When Ti3TaW4 (Cmm2) is calculated with r2SCAN+SOC, the electronic DOS in a window of about ±0.2 eV centered on the Fermi energy is 1.122 states/eV per atom.
We ran HSE on Sc3CoIn2 (P4/mmm) and found that its electronic DOS in a window of about ±0.2 eV centered on the Fermi energy is 0.265 states/eV per atom, its near-EF spin polarization is 7.28 % and its largest local spin magnetic moment μ_spin is 1.790 Bohr magnetons.
When Mg3PtAu2(110) (P4/mmm) (t_film = 4.5 Å) is calculated with GGA-PBEsol (remark: doubtful), the electronic DOS in a window of about ±0.2 eV centered on the Fermi energy is 0.501 states/eV per atom.
We ran mBEEF on the (10-10) surface of AgAl5 (P-3m1) (9.9 Å film) and found that its electronic DOS in a window of about ±0.2 eV centered on the Fermi energy is 0.344 states/eV per atom.
We ran HSE on RuCu2Al6(0001) (P-3m1) (t_film = 10.2 Å) and found that its electronic DOS in a window of about ±0.2 eV centered on the Fermi energy is 0.376 states/eV per atom.
When AuAg2Sn4(001) (C2/m) (t_film = 11.0 Å) is calculated with GGA-PBEsol (remark: doubtful), the electronic DOS in a window of about ±0.2 eV centered on the Fermi energy is 0.401 states/eV per atom.
We ran r²SCAN on the (110) surface of cobalt monoboride (CoB) (Pnma) (t_film = 5.2 Å) and found that its electronic DOS in a window of about ±0.2 eV centered on the Fermi energy is 0.635 states/eV per atom.
When CaIr2RhAl4(10-10) (R-3m) (t_film = 4.9 Å) is calculated with GGA-PBEsol, the electronic DOS in a window of about ±0.2 eV centered on the Fermi energy is 0.514 states/eV per atom.
We ran GGA-PBEsol on Au5In2Sb2(11-20) (P-3m1) (t_film = 6.1 Å) and found that its electronic DOS in a window of about ±0.2 eV centered on the Fermi energy is 0.400 states/eV per atom.
When the (110) surface of VPd2Zn (P4/mmm) (3.9 Å film) is calculated with HSE, the electronic DOS in a window of about ±0.2 eV centered on the Fermi energy is 0.661 states/eV per atom.
When the (001) surface of Fe4PdNi7 (P-1) (12.3 Å film) is calculated with GGA-PBEsol, the electronic DOS in a window of about ±0.2 eV centered on the Fermi energy is 1.037 states/eV per atom, the near-EF spin polarization is -66.91 % and the largest local spin magnetic moment μ_spin is 2.929 Bohr magnetons.
We ran r²SCAN on PdSn(11-20) (P63/mmc) (t_film = 4.1 Å) (remark: doubtful) and found that its electronic DOS in a window of about ±0.2 eV centered on the Fermi energy is 0.611 states/eV per atom.